Computed values

compound & space group & case & theory & remark & result \\
\hline
AgGaP$_{2}$S$_{6}$ & C2 & - & HSE06+D3(BJ) & - & hole mass (harmonic mean over directions) 0.740 m_e; shear modulus (Hill average) 22.16 GPa; Young's modulus (Hill average) 55.97 GPa; Poisson's ratio (Hill average) 0.263 \\
BaGaZn & P6$_{3}$/mmc & - & r2SCAN & - & volume 28.7 Å³/atom \\
Ag$_{3}$NbSe$_{2}$Te$_{2}$ & Cmm2 & - & PET-OMAD-S (machine-learned potential) & - & volume 29.7 Å³/atom \\
AgCr$_{2}$O$_{8}$Sc & I$\bar{4}$m2 & at 5 GPa & r2SCAN & - & volume 11.8 Å³/atom \\
CaGaMgSr & F$\bar{4}$3m & - & LDA & without LO-TO splitting & highest zone-center phonon frequency 197 cm-1 \\
I$_{3}$In$_{2}$Na & Immm & - & LDA (VWN) & - & hole mass (harmonic mean over directions) 0.470 m_e \\
AgEuFSe & P4/nmm & - & HSE06 & - & lowest optical phonon at the zone centre (negative if imaginary) 44.66 cm⁻¹ \\
Ag$_{2}$AuSr & R3m & - & AM05 & - & volume 24.0 Å³/atom \\